Computed values

monoclinic MgPb7Se8 (C2/m, no. 12); PET-OMAD-S (machine-learned potential); B_0 48 GPa
tetragonal Na3AuO2 (P4_2/mnm, no. 136); SOGGA (remark: doubtful: it includes the strain energy of another functional's geometry); formation energy -1.03 eV per atom
cubic Y2IrRh (Fm-3m, no. 225), Ag-for-Ir substitution (Ag(Ir)), on 1 of 8 sublattice sites; optPBE-vdW; electronic density of states near the Fermi level (within about 0.4 eV) 0.455 states/eV per atom
rhombohedral InTeS2 (R-3m, no. 166), (10-10) facet, 6.5 Å thick film; PBEsol; E_vac − E_F 5.07 eV